crystal & system & functional & remark & net Ru GPC at 300 °C [atoms/nm²] \\
\hline
thermal ALD of ruthenium on the (101̄5) face of ruthenium by sequential exposure to Ru(p-cymene)(chd) and NH₃ & doses: 10 Pa for 2 s then 100 Pa for 10 s, with 5 s purges, chd: 1,3-cyclohexadiene, cymene: p-cymene & a mean-field microkinetic model on rev-vdW-DF2 (worse than guessing on published processes) & this model missed its lab check; every site acts as a step edge in the model; the precursor already loosens a ligand as it lands; the model has no sink for the precursor's carbon, so any that stays limits growth; by-products leave only because the model's crowding weakens their binding; self-limited growth, with solid C favoured; not yet steady & 4.6 \\